Calculated properties

compound & space group & system & functional & remark & highest phonon wavenumber at q = 0 (without LO–TO splitting) [1/cm] \\
\hline
Mg$_2$Cd$_3$S$_3$Se$_2$ & R3m & +3% biaxial strain in the (0001) plane, other dimensions held & HSE & without LO-TO splitting & 346 \\
Cu3Au-type Pt$_3$Cd & - & - & MACE-MPA-0 (machine-learned potential) & without LO-TO splitting & 172 \\
SrGeNb2O8 & C2/m & -1% biaxial strain in the (001) plane & r²SCAN & without LO-TO splitting & 918 \\
PtGeSi & F$\bar{4}$3m & - & HSE & without LO-TO splitting & 249 \\